Relaxed structures from a DFT study of Zr on Si's site at the 90° Shockley partial in Si (Fd-3m)

They can include metastable forms and reference structures, such as a clean host or a free molecule. Learned potentials proposed many of the starting structures, and made any amorphous part.

The defect in the dipole's cell (Si575Zr), relaxed in r2SCAN:
576
Lattice="18.8602 -18.9094 0.0129 21.0645 18.9094 -0.0214 0 0 15.3992" pbc="T T T"
Si 21.825 -15.347 0.014
Si 21.737 -12.989 0.013
Si 17.285 -12.208 0.011
Si 23.922 -12.16 0.015
Si 10.545 -9.874 0.009
Si 17.26 -9.842 0.011
Si 23.901 -9.818 0.016
Si 19.486 -9.056 0.014
Si 19.518 -6.696 0.019
Si 26.134 -6.697 0.018
Si 8.261 -5.882 0.005
Si 15.071 -5.9 0.008
Si 21.746 -5.905 0.021
Si 28.345 -5.931 0.043
Si 15.17 -3.533 0.01
Si 21.852 -3.548 0.025
Si 3.679 -2.753 0.011
Si 17.445 -2.761 0.014
Si 24.085 -2.756 0.025
Si 17.737 -0.412 0.022
Si 24.285 -0.399 0.043
Si 1.078 0.398 0.012
Si 19.975 0.397 0.013
Si 20.257 2.747 0.017
Si 26.976 2.744 0.023
Si 7.337 2.792 0.001
Si 13.742 2.892 0.022
Si 29.319 3.397 0.015
Si 22.504 3.547 0.02
Si 15.953 3.597 0.015
Si 29.352 5.806 0.008
Si 16.018 5.931 0.014
Si 22.616 5.906 0.011
Si 31.599 6.629 -0.014
Si 18.227 6.707 0.008
Si 24.86 6.684 0.014
Si 24.893 9.05 0.003
Si 11.646 9.062 -0.002
Si 18.251 9.053 0.004
Si 13.861 9.797 0.033
Si 27.129 9.831 0.008
Si 20.457 9.85 -0.002
Si 20.424 12.206 -0.011
Si 27.104 12.207 -0.005
Si 22.631 12.998 -0.011
Si 22.536 15.357 -0.019
Si 28.402 -3.586 0.07
Si 30.613 -2.859 0.148
Si 3.344 -0.395 0.071
Si 7.627 0.429 0.069
Si 26.499 0.429 0.115
Si 13.848 12.122 0.067
Si 13.347 0.61 0.27
Si 31.107 -0.598 0.603
Si 11.133 0.616 1.258
Si 33.311 -0.602 1.627
Si 11.722 -3.425 1.807
Si 10.576 2.867 1.764
Si 16.316 -16.149 1.92
Si 18.518 -15.347 1.932
Si 18.419 -12.99 1.932
Si 25.023 -12.958 1.926
Si 13.891 -12.261 1.928
Si 20.627 -12.199 1.935
Si 13.891 -9.867 1.925
Si 20.597 -9.843 1.936
Si 27.189 -9.819 1.915
Si 16.131 -9.066 1.938
Si 29.407 -9.098 1.935
Si 9.431 -9.042 1.935
Si 22.806 -9.042 1.941
Si 29.409 -6.779 1.947
Si 16.167 -6.69 1.944
Si 22.835 -6.692 1.945
Si 9.436 -6.636 1.925
Si 18.414 -5.911 1.946
Si 25.05 -5.91 1.941
Si 11.689 -5.825 1.867
Si 4.834 -3.529 1.94
Si 33.75 -2.888 1.908
Si 14.06 -2.703 1.914
Si 37.696 0.399 1.872
Si 16.968 2.746 1.943
Si 4.072 2.763 1.929
Si 23.595 2.754 1.949
Si 32.723 3.375 1.906
Si 19.191 3.543 1.945
Si 6.224 3.609 1.905
Si 12.71 3.728 1.927
Si 32.715 5.792 1.907
Si 19.298 5.899 1.935
Si 25.975 5.897 1.945
Si 12.735 6.035 1.936
Si 28.248 6.627 1.948
Si 14.955 6.722 1.942
Si 21.52 6.699 1.935
Si 8.341 6.768 1.867
Si 28.267 9.029 1.93
Si 21.557 9.059 1.926
Si 17.158 9.843 1.929
Si 23.78 9.851 1.925
Si 17.125 12.187 1.919
Si 23.757 12.215 1.917
Si 19.314 12.989 1.915
Si 25.98 13.015 1.918
Si 19.215 15.34 1.899
Si 21.398 16.146 1.903
Si 21.072 18.503 1.902
Si 31.606 -6.027 2.015
Si 25.137 -3.558 1.952
Si 18.518 -3.549 1.953
Si 20.767 -2.754 1.951
Si 27.35 -2.786 1.986
Si 7.058 -2.703 1.952
Si 14.529 -0.375 2.017
Si 20.985 -0.398 1.966
Si 27.57 -0.427 1.979
Si 4.476 0.416 1.992
Si 16.748 0.394 1.973
Si 23.222 0.41 1.958
Si 30.37 2.636 2.008
Si 25.882 3.531 1.963
Si 14.964 9.046 1.951
Si 31.588 -3.704 2.069
Si 6.789 -0.337 2.104
Si 29.788 0.328 2.283
Si 11.233 -0.342 3.466
Si 34.276 0.338 3.62
Si 9.465 3.684 3.699
Si 15.064 -13.012 3.847
Si 26.091 -9.069 3.848
Si 12.777 -9.032 3.842
Si 12.794 -6.632 3.824
Si 10.66 -2.648 3.754
Si 36.579 -0.415 3.753
Si 1.095 0.405 3.826
Si 33.988 2.701 3.8
Si 13.683 2.781 3.834
Si 36.21 3.531 3.817
Si 9.449 6.008 3.769
Si 31.608 6.635 3.841
Si 18.244 9.033 3.848
Si 27.148 9.871 3.843
Si 20.42 12.194 3.84
Si 27.146 12.261 3.838
Si 22.624 12.989 3.84
Si 22.523 15.345 3.829
Si 18.114 16.146 3.821
Si 19.643 -16.145 3.857
Si 21.829 -15.341 3.865
Si 21.733 -12.991 3.861
Si 17.288 -12.214 3.855
Si 23.925 -12.194 3.86
Si 10.548 -9.87 3.855
Si 23.891 -9.851 3.862
Si 17.264 -9.849 3.858
Si 19.489 -9.061 3.861
Si 19.524 -6.701 3.865
Si 26.097 -6.742 3.863
Si 28.311 -6.04 3.867
Si 15.056 -5.872 3.868
Si 21.748 -5.904 3.869
Si 8.324 -5.8 3.858
Si 28.334 -3.733 3.884
Si 34.824 -3.612 3.855
Si 15.13 -3.495 3.877
Si 21.85 -3.549 3.872
Si 8.311 -3.385 3.851
Si 3.657 -2.763 3.856
Si 24.075 -2.756 3.874
Si 17.424 -2.747 3.882
Si 3.329 -0.403 3.859
Si 17.702 -0.396 3.949
Si 24.283 -0.401 3.871
Si 13.429 0.424 3.909
Si 19.96 0.401 3.92
Si 26.503 0.379 3.868
Si 26.98 2.71 3.899
Si 20.26 2.75 3.875
Si 7.291 2.894 3.857
Si 15.904 3.538 3.864
Si 22.508 3.553 3.872
Si 29.353 5.827 3.903
Si 16 5.885 3.861
Si 22.622 5.915 3.861
Si 18.21 6.683 3.858
Si 24.865 6.705 3.862
Si 11.643 6.771 3.858
Si 11.642 9.09 3.865
Si 24.907 9.077 3.851
Si 13.864 9.803 3.876
Si 20.449 9.838 3.851
Si 13.853 12.125 3.9
Si 16.027 12.954 3.851
Si 30.475 -2.883 3.999
Si 29.321 3.426 3.957
Si 7.7 0.604 4.122
Si 29.914 -0.629 4.483
Si 9.903 0.607 5.125
Si 27.729 -0.612 5.576
Si 10.442 2.85 5.631
Si 11.711 -3.434 5.741
Si 33.454 -0.424 5.652
Si 37.701 0.397 5.68
Si 8.356 6.749 5.72
Si 19.226 15.345 5.746
Si 21.104 18.512 5.728
Si 16.301 -16.154 5.768
Si 18.507 -15.355 5.782
Si 18.413 -12.996 5.784
Si 25.021 -12.943 5.799
Si 13.944 -12.204 5.773
Si 20.622 -12.206 5.788
Si 20.59 -9.85 5.79
Si 13.918 -9.828 5.765
Si 27.197 -9.827 5.768
Si 22.798 -9.057 5.787
Si 29.403 -9.065 5.801
Si 9.431 -9.04 5.78
Si 16.154 -9.046 5.781
Si 16.186 -6.68 5.782
Si 22.823 -6.711 5.794
Si 29.406 -6.743 5.811
Si 9.435 -6.641 5.78
Si 31.615 -6.014 5.828
Si 18.432 -5.905 5.79
Si 25.034 -5.939 5.79
Si 11.683 -5.83 5.762
Si 25.1 -3.603 5.799
Si 4.818 -3.547 5.774
Si 18.54 -3.547 5.795
Si 27.309 -2.892 5.794
Si 33.717 -2.793 5.757
Si 7.028 -2.706 5.767
Si 14.019 -2.696 5.825
Si 20.792 -2.749 5.803
Si 21.065 -0.399 5.821
Si 4.311 0.409 5.814
Si 23.305 0.409 5.817
Si 16.951 2.743 5.798
Si 4.074 2.774 5.779
Si 23.598 2.76 5.799
Si 19.183 3.54 5.795
Si 25.87 3.54 5.799
Si 32.865 3.511 5.76
Si 6.232 3.631 5.801
Si 12.654 3.582 5.761
Si 12.701 5.928 5.769
Si 19.294 5.898 5.786
Si 25.971 5.907 5.788
Si 32.787 5.885 5.759
Si 14.922 6.671 5.781
Si 21.52 6.694 5.786
Si 28.223 6.691 5.788
Si 14.952 9.003 5.783
Si 21.556 9.054 5.777
Si 28.255 9.069 5.774
Si 17.151 9.809 5.772
Si 23.779 9.844 5.777
Si 17.133 12.152 5.758
Si 23.751 12.207 5.767
Si 19.314 12.987 5.761
Si 25.973 12.998 5.764
Si 21.41 16.15 5.754
Si 31.595 -3.69 5.865
Si 6.521 -0.372 5.88
Si 16.579 0.403 5.87
Si 30.641 2.685 5.853
Si 14.258 -0.335 5.959
Si 31.273 0.373 6.065
Si 9.81 -0.372 7.311
Si 34.832 -3.639 7.65
Si 10.409 -2.68 7.597
Si 36.732 -0.409 7.638
Si 26.804 0.361 7.584
Si 34.524 0.369 7.567
Si 9.461 3.675 7.591
Si 9.44 5.998 7.646
Si 19.636 -16.148 7.711
Si 21.825 -15.346 7.716
Si 15.074 -12.993 7.704
Si 21.737 -12.989 7.714
Si 17.296 -12.199 7.711
Si 23.922 -12.159 7.716
Si 10.553 -9.853 7.707
Si 17.267 -9.834 7.712
Si 23.902 -9.817 7.715
Si 12.79 -9.046 7.692
Si 19.494 -9.048 7.715
Si 26.109 -9.036 7.694
Si 12.819 -6.662 7.673
Si 19.53 -6.688 7.721
Si 26.136 -6.696 7.713
Si 8.261 -5.88 7.706
Si 15.075 -5.894 7.709
Si 21.76 -5.896 7.722
Si 28.348 -5.933 7.735
Si 28.406 -3.589 7.744
Si 8.185 -3.507 7.696
Si 15.173 -3.529 7.711
Si 21.874 -3.537 7.732
Si 3.68 -2.754 7.714
Si 17.449 -2.757 7.718
Si 24.116 -2.743 7.729
Si 17.744 -0.409 7.732
Si 24.475 -0.399 7.682
Si 1.075 0.398 7.721
Si 19.986 0.398 7.726
Si 20.261 2.748 7.721
Si 27.038 2.724 7.682
Si 34.023 2.708 7.686
Si 7.335 2.792 7.702
Si 13.739 2.892 7.723
Si 22.51 3.546 7.724
Si 29.338 3.49 7.691
Si 15.95 3.6 7.717
Si 36.23 3.551 7.687
Si 16.016 5.933 7.714
Si 22.618 5.906 7.714
Si 29.36 5.871 7.689
Si 11.643 6.742 7.691
Si 18.225 6.71 7.71
Si 24.862 6.684 7.717
Si 31.616 6.659 7.682
Si 11.644 9.066 7.7
Si 18.251 9.055 7.704
Si 24.894 9.051 7.706
Si 13.867 9.778 7.703
Si 27.128 9.836 7.708
Si 20.456 9.853 7.7
Si 13.861 12.096 7.708
Si 20.424 12.208 7.691
Si 27.103 12.21 7.696
Si 16.035 12.932 7.672
Si 22.632 13.001 7.692
Si 22.536 15.359 7.685
Si 18.121 16.135 7.667
Si 30.62 -2.874 7.823
Si 3.342 -0.395 7.775
Si 7.624 0.429 7.769
Si 13.341 0.611 7.972
Si 31.172 -0.617 8.209
Si 11.128 0.616 8.96
Si 33.334 -0.62 9.31
Si 11.721 -3.424 9.507
Si 10.574 2.868 9.464
Si 16.317 -16.147 9.63
Si 18.519 -15.344 9.637
Si 18.422 -12.986 9.635
Si 25.023 -12.957 9.626
Si 13.906 -12.241 9.628
Si 20.631 -12.194 9.637
Si 13.9 -9.852 9.625
Si 20.605 -9.836 9.637
Si 27.188 -9.819 9.615
Si 16.139 -9.057 9.639
Si 29.401 -9.088 9.641
Si 9.433 -9.038 9.636
Si 22.815 -9.033 9.642
Si 29.41 -6.764 9.648
Si 16.174 -6.682 9.645
Si 22.852 -6.68 9.646
Si 9.437 -6.634 9.626
Si 18.423 -5.904 9.646
Si 25.074 -5.893 9.642
Si 11.689 -5.823 9.568
Si 4.833 -3.531 9.643
Si 33.776 -2.907 9.588
Si 14.058 -2.702 9.614
Si 20.783 -2.748 9.65
Si 21.067 -0.398 9.644
Si 27.687 -0.385 9.627
Si 23.351 0.394 9.612
Si 37.693 0.4 9.604
Si 23.627 2.746 9.637
Si 4.072 2.763 9.631
Si 16.966 2.751 9.645
Si 32.758 3.423 9.6
Si 19.191 3.547 9.644
Si 25.919 3.495 9.635
Si 6.223 3.61 9.606
Si 12.708 3.729 9.627
Si 32.733 5.827 9.605
Si 19.297 5.901 9.635
Si 25.992 5.874 9.63
Si 12.734 6.036 9.636
Si 28.253 6.638 9.647
Si 14.951 6.729 9.639
Si 21.52 6.701 9.635
Si 8.341 6.768 9.568
Si 28.268 9.036 9.63
Si 14.96 9.054 9.644
Si 21.556 9.06 9.627
Si 17.156 9.844 9.627
Si 23.781 9.851 9.626
Si 17.123 12.186 9.618
Si 23.756 12.216 9.62
Si 19.312 12.99 9.616
Si 25.98 13.012 9.622
Si 19.212 15.341 9.603
Si 21.396 16.147 9.608
Si 21.07 18.505 9.618
Si 31.638 -6.113 9.662
Si 31.653 -3.822 9.669
Si 18.529 -3.542 9.653
Si 25.181 -3.537 9.661
Si 27.415 -2.757 9.682
Si 7.057 -2.704 9.654
Si 14.526 -0.374 9.716
Si 4.475 0.416 9.695
Si 16.744 0.398 9.672
Si 30.41 2.765 9.654
Si 6.788 -0.337 9.805
Si 30.033 0.467 9.861
Si 11.231 -0.342 11.166
Si 34.197 0.312 11.359
Si 9.465 3.685 11.399
Si 26.105 -9.052 11.549
Si 12.778 -9.031 11.543
Si 12.795 -6.631 11.524
Si 10.659 -2.649 11.455
Si 36.529 -0.419 11.468
Si 1.096 0.407 11.536
Si 33.965 2.687 11.51
Si 13.683 2.781 11.533
Si 36.192 3.523 11.522
Si 9.449 6.009 11.469
Si 31.608 6.636 11.543
Si 24.875 6.689 11.549
Si 18.239 9.037 11.55
Si 24.911 9.065 11.545
Si 27.151 9.862 11.549
Si 20.414 12.196 11.542
Si 27.147 12.255 11.541
Si 22.621 12.988 11.541
Si 22.518 15.345 11.532
Si 18.103 16.147 11.523
Si 19.644 -16.143 11.561
Si 21.831 -15.337 11.567
Si 15.057 -13.017 11.55
Si 21.737 -12.985 11.562
Si 17.283 -12.216 11.558
Si 23.93 -12.184 11.561
Si 10.549 -9.87 11.557
Si 17.263 -9.85 11.559
Si 23.902 -9.837 11.563
Si 19.49 -9.06 11.562
Si 19.529 -6.7 11.564
Si 26.12 -6.715 11.568
Si 28.339 -5.996 11.587
Si 15.057 -5.871 11.567
Si 21.756 -5.901 11.569
Si 8.324 -5.802 11.56
Si 28.427 -3.67 11.61
Si 34.816 -3.618 11.561
Si 15.13 -3.494 11.575
Si 21.863 -3.546 11.571
Si 8.311 -3.387 11.551
Si 30.72 -3.019 11.62
Si 3.654 -2.764 11.558
Si 24.096 -2.755 11.574
Si 17.425 -2.745 11.576
Si 3.329 -0.404 11.564
Si 17.72 -0.396 11.631
Si 24.352 -0.407 11.569
Si 13.427 0.424 11.607
Si 19.988 0.398 11.586
Si 26.592 0.371 11.604
Si 20.27 2.749 11.565
Si 27.009 2.713 11.595
Si 7.292 2.894 11.557
Si 15.901 3.547 11.564
Si 22.52 3.545 11.557
Si 29.356 5.826 11.6
Si 15.995 5.897 11.563
Si 22.628 5.909 11.554
Si 18.208 6.686 11.558
Si 11.642 6.772 11.558
Si 11.642 9.092 11.566
Si 13.865 9.801 11.579
Si 20.446 9.84 11.551
Si 13.854 12.12 11.603
Si 16.026 12.95 11.551
Si 29.342 3.429 11.654
Si 7.702 0.604 11.821
Zr 29.241 -0.926 11.888
Si 9.904 0.608 12.826
Si 10.443 2.851 13.331
Si 11.711 -3.435 13.44
Si 33.263 -0.453 13.366
Si 37.676 0.39 13.382
Si 8.356 6.749 13.419
Si 21.088 18.511 13.428
Si 16.289 -16.159 13.471
Si 18.499 -15.358 13.482
Si 18.41 -12.998 13.485
Si 25.022 -12.942 13.499
Si 13.922 -12.225 13.474
Si 20.621 -12.206 13.488
Si 13.908 -9.844 13.466
Si 20.592 -9.849 13.489
Si 27.197 -9.828 13.469
Si 16.145 -9.056 13.48
Si 22.801 -9.052 13.487
Si 29.4 -9.065 13.5
Si 9.43 -9.048 13.483
Si 16.18 -6.687 13.48
Si 22.829 -6.704 13.495
Si 29.412 -6.741 13.527
Si 9.435 -6.646 13.482
Si 18.427 -5.91 13.487
Si 25.043 -5.927 13.494
Si 11.682 -5.833 13.462
Si 18.535 -3.551 13.488
Si 25.127 -3.588 13.495
Si 4.819 -3.549 13.473
Si 20.786 -2.752 13.494
Si 27.329 -2.81 13.54
Si 33.71 -2.793 13.465
Si 7.028 -2.707 13.467
Si 14.019 -2.697 13.523
Si 21.058 -0.401 13.5
Si 4.316 0.41 13.514
Si 23.293 0.411 13.49
Si 30.596 2.576 13.548
Si 16.953 2.744 13.492
Si 4.077 2.775 13.478
Si 23.595 2.76 13.492
Si 19.187 3.538 13.486
Si 25.868 3.534 13.493
Si 32.812 3.463 13.465
Si 6.233 3.632 13.5
Si 12.656 3.582 13.46
Si 32.763 5.848 13.461
Si 12.703 5.927 13.468
Si 19.296 5.897 13.482
Si 25.971 5.9 13.485
Si 14.918 6.684 13.488
Si 21.522 6.69 13.479
Si 28.229 6.664 13.5
Si 14.944 9.021 13.5
Si 28.258 9.05 13.481
Si 21.556 9.051 13.473
Si 17.147 9.813 13.475
Si 23.781 9.838 13.471
Si 17.124 12.155 13.466
Si 23.751 12.202 13.463
Si 19.307 12.988 13.464
Si 25.973 12.996 13.464
Si 19.212 15.346 13.451
Si 21.4 16.149 13.456
Si 31.628 -6.046 13.559
Si 31.615 -3.741 13.613
Si 6.525 -0.373 13.579
Si 16.586 0.403 13.555
Si 27.523 -0.462 13.681
Si 14.263 -0.336 13.653
Si 30.971 0.192 13.736
Si 9.812 -0.373 15.011
Si 34.45 0.345 15.227
Si 10.41 -2.681 15.296
Si 36.68 -0.414 15.327
Si 9.462 3.676 15.29
Si 9.441 5.998 15.346
Si 19.636 -16.149 15.407
Si 15.062 -13.007 15.403
Si 12.782 -9.059 15.392
Si 26.108 -9.037 15.394
Si 12.814 -6.672 15.373
Si 34.811 -3.634 15.368
Si 8.186 -3.508 15.395
Si 33.994 2.684 15.383
Si 36.204 3.537 15.386
Si 11.645 6.739 15.387
Si 16.027 12.938 15.383
Si 18.104 16.135 15.374
